| formula | space group | functional | Hill shear modulus [GPa] | Hill Young's modulus EH [GPa] | ν (Hill average) | polycrystalline longitudinal elastic wave velocity vl [km s⁻¹] | S-wave velocity of the polycrystalline material [km s⁻¹] | Debye temperature derived from elastic moduli [K] |
|---|---|---|---|---|---|---|---|---|
| TaWN2 | Imm2, #44 | MACE-MPA-0 (machine-learned potential) | 146.7 | 391.9 | 0.336 | 6.136 | 3.049 | 467.7 |